Computed values

clean Cu(110) + 1.4 N/nm², recoil ejection of N from the surface, topmost N, bonded to 5 Cu atoms of the slab, initial velocity along the outward normal, 0.72 nm² supercell, T = 0 K by r2SCAN molecular dynamics (remark: this method missed its lab check on differences between elements' cohesive energies; from the kinematics of one elastic head-on hit from behind, so not a sputtering threshold) → E_min for He ions to deliver the threshold recoil 6.75 eV, E_min for Ne ions to deliver the threshold recoil 4.82 eV, E_min for Ar ions to deliver the threshold recoil 6.07 eV, E_min for Kr ions to deliver the threshold recoil 9.50 eV, E_min for Xe ions to deliver the threshold recoil 13.4 eV, electron energy at which the maximum energy transfer T_max equals the threshold recoil energy 29.0 keV
the reaction CHOH* → COH* + H* on Ir(100) by optB88-vdW//rev-vdW-DF2 (remark: the same calculation in rev-vdW-DF2 missed its lab check) → activation barrier relative to the adsorbed reactant 0.56 eV